At the DFT-r2SCAN level, KCuZnF6 (Imma) shows a largest site-resolved magnetic moment of 1.17 μ_B, a net magnetization of 0.00 T and an energetic preference for ferromagnetism over the lowest-lying alternative ordering of -81 meV per magnetic atom. At the DFT-r2SCAN level, BaNbO2N (Pmc2_1) shows a formation energy of -2.5 eV atom⁻¹. At the r²SCAN+rVV10 level, CuZn2GaSe4 (I-4) shows a cell volume per atom of 22 Å³/atom. According to r²SCAN+rVV10, Sr2MnReO6 (P2_1/c) has a cell volume per atom of 12 Å³/atom.